La2YNi (Pnma, no. 62), (001) slab, slab thickness = 9.4 Å; HSE06 (remark: doubtful: it includes the strain energy of another functional's geometry); E_surf: 0.91 J m⁻²
fergusonite LuNbO4 (C2/c, no. 15), (110) slab, slab thickness = 4.7 Å; r2SCAN+D3(BJ) (remark: doubtful: it includes the strain energy of another functional's geometry); E_surf: 1.36 J m⁻²
LiLuTe2 (R-3m), (11-20) surface, 6.3 Å film; LDA (remark: doubtful: it includes the strain energy of another functional's geometry); E_surf: 0.82 J m⁻²
LaCrF6 (Fm-3m, no. 225), (001) slab, slab thickness = 8.4 Å; r2SCAN; E_surf: 0.55 J m⁻²
Pb6S5 (C2/m, no. 12), (110) slab, slab thickness = 17.6 Å; PET-MAD-S 1.6 (machine-learned potential); E_surf: 0.18 J m⁻²
Ba2SrAg (Pnma, no. 62), (100) slab, slab thickness = 8.5 Å; LDA (remark: doubtful: it includes the strain energy of another functional's geometry); E_surf: 0.47 J m⁻²
Y5Pd4In (P4/mmm, no. 123), (110) slab, slab thickness = 9.9 Å; r2SCAN; E_surf: 1.09 J m⁻²
BaPd2Ga (R-3m, no. 166), (10-10) slab, slab thickness = 7.6 Å; r2SCAN; E_surf: 1.03 J m⁻²